Relaxed structures from a DFT study of these cases:
- the Mn-C pair (Mn on Al's site and C off-centre on a vacant Ni site) in NiAl (Pm-3m); CsCl type structure, 108-site supercell
- Mn on Al's site in NiAl (Pm-3m); CsCl type structure, 108-site supercell
- C off-centre on a vacant Ni site in NiAl (Pm-3m); CsCl type structure, 108-site supercell

They can include metastable forms, forms that only their symmetry keeps from distorting, and reference structures, such as a clean host or a free molecule. Many lattices were held, and may come from another functional. Learned potentials proposed many of the starting structures, and made any amorphous part.

A supercell with Mn in place of Al (53 Al, 1 Mn and 54 Ni atoms, net moment 4.6 μB), relaxed in r2SCAN:
108
Lattice="8.5863 0 8.5863 0 8.5863 8.5863 -8.5863 0 8.5863" pbc="T T T"
Ni 0.001 0 0
Ni -2.862 0 2.863
Ni 0 0 2.862
Ni 2.862 0 2.861
Ni 0 2.862 2.862
Al -1.428 1.431 4.29
Al 1.432 1.431 4.294
Ni -0.001 0 5.725
Ni 2.862 0 5.724
Ni 5.724 0 5.724
Ni -0.001 2.862 5.725
Ni 2.862 2.862 5.724
Ni 0 5.724 5.724
Mn -4.293 1.431 7.155
Al -1.448 1.431 7.155
Al 1.428 1.431 7.155
Al 4.293 1.431 7.155
Al -1.428 4.297 7.155
Al 1.432 4.292 7.155
Ni -0.001 0 8.586
Ni 2.862 0 8.586
Ni 5.724 0 8.586
Ni -2.844 2.881 8.605
Ni -0.001 2.862 8.586
Ni 2.862 2.862 8.586
Ni 5.724 2.862 8.586
Ni -2.862 5.724 8.586
Ni 0 5.724 8.586
Ni 2.862 5.725 8.586
Al -7.159 1.431 10.021
Al -4.293 1.431 10
Al -1.428 1.431 10.021
Al 1.432 1.431 10.016
Al 4.293 1.431 10.021
Al 7.154 1.431 10.016
Al -4.293 4.297 10.021
Al -1.427 4.297 10.021
Al 1.432 4.292 10.016
Al 4.293 4.292 10.016
Al -1.432 7.157 10.016
Al 1.427 7.151 10.021
Ni -2.862 0 11.448
Ni 0 0 11.448
Ni 2.862 0 11.449
Ni -5.724 2.862 11.448
Ni -2.862 2.862 11.448
Ni 0 2.862 11.448
Ni 2.862 2.862 11.449
Ni 5.724 2.862 11.449
Ni -5.724 5.724 11.448
Ni -2.862 5.724 11.448
Ni 0 5.724 11.448
Ni 2.862 5.724 11.448
Ni 5.724 5.724 11.448
Al -4.293 1.431 12.876
Al -1.432 1.431 12.881
Al 1.428 1.431 12.876
Al 4.293 1.431 12.897
Al -7.154 4.292 12.881
Al -4.293 4.292 12.881
Al -1.432 4.292 12.881
Al 1.427 4.297 12.876
Al 4.293 4.297 12.876
Al 7.159 4.297 12.876
Al -4.293 7.152 12.876
Al -1.427 7.151 12.876
Al 1.432 7.157 12.881
Al 4.293 7.156 12.881
Ni 0.001 0 14.311
Ni -2.862 2.862 14.311
Ni 0.001 2.862 14.311
Ni 2.844 2.881 14.292
Ni 5.743 2.881 14.292
Ni -5.724 5.725 14.311
Ni -2.862 5.725 14.311
Ni 0 5.724 14.311
Ni 2.862 5.724 14.311
Ni 5.724 5.724 14.311
Ni -2.844 8.568 14.292
Al -1.428 1.431 15.742
Al 1.448 1.431 15.742
Al -4.293 4.296 15.742
Al -1.432 4.292 15.742
Al 1.428 4.297 15.742
Al 4.293 4.276 15.742
Al -7.159 7.152 15.742
Al -4.293 7.172 15.742
Al -1.428 7.152 15.742
Al 1.432 7.156 15.742
Al 4.293 7.152 15.742
Al 7.154 7.156 15.742
Ni 0.001 2.862 17.172
Ni 2.844 2.881 17.191
Ni -2.862 5.725 17.172
Ni 0 5.724 17.173
Ni 2.862 5.724 17.172
Ni -5.743 8.568 17.191
Ni -2.844 8.568 17.191
Al -1.432 4.292 18.602
Al 1.427 4.297 18.608
Al -4.293 7.152 18.607
Al -1.427 7.151 18.608
Al 1.432 7.157 18.602
Al 4.293 7.156 18.603
Ni 0 5.724 20.035
Al -1.432 7.157 21.467
Al 1.427 7.151 21.462
Ni 2.844 8.568 22.879

A supercell with Mn in place of Ni (54 Al, 1 Mn and 53 Ni atoms, net moment 0.1 μB), relaxed in r2SCAN:
108
Lattice="8.5863 0 8.5863 0 8.5863 8.5863 -8.5863 0 8.5863" pbc="T T T"
Ni -0.012 0 0.012
Ni -2.85 0 2.85
Ni 0.001 0 2.863
Ni 0.001 2.861 2.863
Al -1.43 1.434 4.291
Al 1.435 1.427 4.298
Mn -5.724 0 5.724
Ni -2.861 0 5.724
Ni -0.028 0 5.724
Ni 2.862 0 5.724
Ni -2.85 2.874 5.724
Ni 0.001 2.862 5.724
Ni -0.012 5.712 5.724
Al -4.299 1.425 7.149
Al -1.43 1.434 7.158
Al 1.435 1.427 7.151
Al 4.289 1.427 7.151
Al -1.431 4.293 7.161
Al 1.429 4.292 7.158
Ni -5.724 0 8.587
Ni -2.85 0 8.598
Ni 0.001 0 8.586
Ni 2.862 0 8.615
Ni 5.724 0 8.586
Ni -5.724 2.874 8.598
Ni -2.872 2.853 8.577
Ni 0.001 2.861 8.586
Ni 2.862 2.862 8.586
Ni 5.723 2.861 8.586
Ni 0.009 5.734 8.577
Ni 2.862 5.712 8.598
Al -7.158 1.434 10.019
Al -4.291 1.434 10.019
Al -1.431 1.436 10.017
Al 1.429 1.434 10.016
Al 4.296 1.434 10.016
Al 7.155 1.436 10.017
Al -4.288 4.293 10.017
Al -1.431 4.293 10.017
Al 1.426 4.293 10.017
Al 4.298 4.293 10.017
Al -1.431 7.15 10.017
Al 1.429 7.153 10.019
Ni -5.724 0 11.42
Ni -2.863 0 11.449
Ni -0.012 0 11.436
Ni 2.862 0 11.447
Ni -5.724 2.862 11.449
Ni -2.863 2.861 11.449
Ni 2.862 2.874 11.436
Ni -5.724 5.712 11.436
Ni 0.001 5.725 11.449
Ni 2.862 5.725 11.449
Ni 5.723 5.725 11.449
Ni 0.009 2.853 11.458
Ni 5.715 2.853 11.458
Ni -2.872 5.734 11.458
Al -4.298 1.427 12.884
Al -1.432 1.434 12.877
Al 1.437 1.425 12.886
Al 4.287 1.425 12.886
Al -7.158 4.292 12.877
Al -4.291 4.292 12.877
Al -1.431 4.293 12.874
Al 1.429 4.294 12.877
Al 4.296 4.294 12.877
Al 7.155 4.293 12.874
Al -4.299 7.161 12.886
Al -1.43 7.153 12.877
Al 1.435 7.16 12.884
Al 4.289 7.16 12.884
Ni -2.834 0 14.311
Ni -0.001 0 14.311
Ni -5.724 2.891 14.311
Ni -2.863 2.862 14.311
Ni -0.012 2.874 14.311
Ni 2.862 2.863 14.311
Ni -5.724 5.723 14.311
Ni -2.85 5.712 14.311
Ni 0.001 5.725 14.311
Ni 2.862 5.696 14.311
Ni 5.724 5.725 14.311
Al -1.432 1.434 15.744
Al 1.437 1.425 15.736
Al -4.291 4.292 15.744
Al -1.431 4.293 15.747
Al 1.429 4.294 15.744
Al 4.296 4.294 15.744
Al -7.149 7.161 15.736
Al -4.299 7.161 15.736
Al -1.43 7.153 15.744
Al 1.435 7.16 15.737
Al 4.289 7.16 15.737
Al 7.154 7.153 15.744
Ni 0.009 2.853 17.163
Ni -2.872 5.734 17.163
Ni 0.001 5.725 17.172
Ni 2.862 5.725 17.172
Ni 5.723 5.725 17.172
Al -1.431 4.293 18.604
Al 1.426 4.293 18.604
Al -1.431 7.15 18.604
Al -4.291 7.153 18.605
Al 1.429 7.153 18.602
Al 4.296 7.153 18.602
Ni 0.009 5.734 20.044
Al -1.432 7.153 21.463
Al 1.437 7.161 21.472

A supercell with Mn in place of Al and C in place of Ni (53 Al, 1 C, 1 Mn and 53 Ni atoms, net moment 4 μB), relaxed in r2SCAN:
108
Lattice="8.5863 0 8.5863 0 8.5863 8.5863 -8.5863 0 8.5863" pbc="T T T"
Ni -0.002 0.008 2.86
Ni 0.001 2.851 2.863
Al -1.423 1.435 4.294
Al 1.442 1.426 4.304
Ni 0.007 2.864 5.726
Mn -4.362 1.375 7.087
Al 1.436 1.426 7.146
Al 4.284 1.426 7.146
Al -1.453 1.431 7.152
Al -1.422 4.29 7.156
Al 1.425 4.292 7.16
Ni -0.001 0.008 8.589
Ni 5.728 0.007 8.59
Ni -2.861 2.847 8.587
Ni -0.002 2.847 8.584
Ni 2.863 2.872 8.577
Ni 5.725 2.852 8.587
Ni -2.857 5.718 8.591
Ni -0.007 5.717 8.589
Al -7.154 1.435 10.026
Al -4.296 1.431 9.995
Al -1.422 1.422 10.027
Al 1.437 1.434 10.009
Al 4.289 1.435 10.008
Al 7.155 1.424 10.017
Al -4.292 4.29 10.026
Al -1.429 4.279 10.019
Al 1.429 4.292 10.007
Al 4.294 4.296 10.006
Al 1.411 7.144 10.028
Al -1.434 7.163 10.015
Ni -2.859 0.008 11.447
Ni -2.865 2.847 11.446
Ni 2.862 2.868 11.431
Ni -2.859 5.717 11.442
Ni -0.011 5.726 11.438
Ni 2.859 5.729 11.429
Ni 2.862 8.58 11.441
Ni 0.044 0.001 11.493
Ni 0.022 2.845 11.471
Ni -5.722 2.864 11.455
Ni 5.707 2.852 11.462
Al -4.303 1.426 12.885
Al -1.439 1.434 12.886
Al 1.469 1.384 12.918
Al 4.279 1.393 12.901
Al -7.158 4.29 12.877
Al -4.289 4.292 12.874
Al -1.442 4.292 12.877
Al 1.404 4.324 12.853
Al 4.313 4.325 12.851
Al 7.166 4.294 12.877
Al -1.421 7.144 12.86
Al -4.312 7.161 12.894
Al 1.43 7.156 12.879
Al 4.293 7.154 12.877
C 2.886 1.176 14.335
Ni -5.721 2.897 14.314
Ni -2.871 2.872 14.311
Ni -0.017 2.868 14.31
Ni 5.743 2.882 14.298
Ni 2.849 3.098 14.298
Ni -5.722 5.711 14.313
Ni -0.02 5.729 14.307
Ni 2.86 5.71 14.309
Ni 5.737 5.721 14.311
Ni -2.878 5.75 14.311
Ni -2.768 8.537 14.294
Ni 2.866 8.549 14.314
Ni -0.007 8.58 14.311
Ni 5.726 8.574 14.31
Al -1.441 1.435 15.738
Al 1.453 1.393 15.728
Al -4.287 4.3 15.748
Al -1.442 4.296 15.743
Al 4.294 7.146 15.742
Al -7.141 7.161 15.723
Al -4.314 7.196 15.721
Al 1.429 7.154 15.741
Al 1.403 4.325 15.762
Al 4.315 4.293 15.763
Al -1.421 7.148 15.757
Al 7.142 7.143 15.756
Ni 0.014 2.852 17.156
Ni 2.85 2.882 17.191
Ni -2.86 5.728 17.175
Ni -0.008 5.727 17.181
Ni 2.863 5.721 17.185
Ni -5.724 5.75 17.157
Ni -2.863 8.579 17.172
Ni 2.861 8.574 17.174
Ni -5.741 8.537 17.266
Al -1.432 4.284 18.603
Al 1.429 4.294 18.614
Al -4.278 7.148 18.614
Al 1.418 7.146 18.594
Al 4.308 7.143 18.59
Al -1.424 7.164 18.611
Ni 2.866 8.554 19.941
Ni -2.853 5.727 20.026
Ni 0 5.721 20.035
Ni 2.862 5.747 20.048
Ni 5.692 8.584 20.063
Al -1.441 7.146 21.452
Al 1.454 7.163 21.489
Ni 0.013 5.747 22.896
Ni -0.094 8.554 22.901
Ni 0.028 8.584 25.726

A supercell with Mn in place of Al and C in place of Ni (53 Al, 1 C, 1 Mn and 53 Ni atoms, net moment 4.5 μB), relaxed in r2SCAN:
108
Lattice="8.5863 0 8.5863 0 8.5863 8.5863 -8.5863 0 8.5863" pbc="T T T"
Al -1.433 1.429 4.289
Al 1.427 1.44 4.305
Ni -0.014 0.002 5.726
Ni 2.867 0.01 5.724
Ni -0.043 2.859 5.727
Al 1.423 1.441 7.146
Al 1.427 4.282 7.146
Mn -4.278 1.413 7.173
Al -1.458 1.43 7.156
Al 4.294 1.426 7.16
Al -1.433 4.297 7.157
Ni 2.85 0 8.587
Ni -5.734 2.876 8.631
Ni -2.844 2.877 8.62
Ni -0.014 2.861 8.585
Ni 2.867 2.862 8.576
Ni -2.861 5.733 8.594
Ni 0.008 5.725 8.59
Ni 2.85 5.724 8.59
Al -7.155 1.434 10.032
Al -4.292 1.427 10.012
Al -1.437 1.413 10.01
Al 1.435 1.438 10.009
Al 4.294 1.429 10.01
Al 7.147 1.414 10.026
Al -4.292 4.298 10.031
Al -1.437 4.314 10.01
Al 1.434 4.285 10.009
Al 4.296 4.294 10.006
Al -1.421 7.157 10.016
Al 1.417 7.15 10.022
Ni -0.038 2.863 11.352
Ni 2.875 2.862 11.431
Ni 5.729 2.86 11.43
Ni -2.869 5.729 11.444
Ni -2.861 8.579 11.44
Ni 0.008 8.583 11.448
Ni 2.85 8.583 11.448
Ni 0.003 0.038 11.488
Ni 2.848 0.019 11.468
Ni -5.717 2.861 11.459
Ni -2.835 2.863 11.461
Ni 8.575 2.861 11.45
Ni 0 5.686 11.487
Ni 2.845 5.705 11.468
Al 4.328 4.327 12.846
Al -4.292 1.425 12.871
Al -1.425 1.449 12.898
Al 4.322 1.404 12.874
Al 1.392 1.458 12.905
Al -7.16 4.281 12.892
Al -4.292 4.299 12.874
Al -1.423 4.272 12.9
Al 1.39 4.269 12.904
Al 7.157 4.298 12.875
Al -4.292 7.142 12.874
Al -1.437 7.162 12.859
Al 1.434 7.164 12.888
Al 4.296 7.167 12.879
Ni -2.834 0.014 14.311
Ni -5.686 2.863 14.31
Ni -2.877 2.862 14.31
C 1.13 2.863 14.31
Ni 3.075 2.898 14.275
Ni 5.718 2.885 14.287
Ni -5.717 5.713 14.311
Ni -2.835 5.711 14.31
Ni 2.875 5.742 14.311
Ni 5.729 5.743 14.312
Ni 8.575 5.722 14.311
Ni -0.038 5.821 14.31
Ni -5.734 8.542 14.296
Ni -2.844 8.552 14.295
Al -1.418 1.451 15.722
Al 1.416 1.459 15.714
Al -4.292 4.302 15.748
Al -1.425 4.274 15.724
Al 1.392 4.268 15.714
Al -7.155 7.14 15.738
Al -4.292 7.161 15.746
Al 1.435 7.164 15.735
Al 4.294 7.163 15.744
Al 4.322 4.299 15.768
Al 7.147 7.147 15.759
Al -1.437 7.163 15.76
Ni 0.003 0.04 17.133
Ni 0.003 5.684 17.134
Ni -2.834 2.862 17.159
Ni -2.868 5.728 17.178
Ni 2.848 5.705 17.153
Ni -5.757 8.583 17.176
Ni -2.842 8.556 17.203
Ni 0.008 8.585 17.174
Ni 5.719 8.583 17.176
Ni -0.033 2.861 17.27
Al -1.439 4.308 18.612
Al 1.431 4.292 18.618
Al -4.305 7.15 18.609
Al -1.413 7.151 18.608
Al 1.423 7.157 18.602
Al 4.282 7.157 18.602
Ni -2.855 5.734 20.025
Ni 0.008 5.725 20.034
Ni 2.848 5.726 20.033
Ni -2.868 8.581 20.031
Al -1.439 7.147 21.451
Al 1.431 7.141 21.467
Ni -0.033 8.49 22.898
